Computed values

Crystal	Symmetry	Method	Shear modulus of elasticity [GPa]	Modulus of elasticity [GPa]
MnIrB	Amm2	r²SCAN	104	270